r²SCAN predicts that LaY2Co9 [R-3m] (remark: elastically unstable) has a density of 7.76 g/cm³. r2SCAN+U gives ScTaVO6 [P4_2nm] a density of 6.17 g/cm³.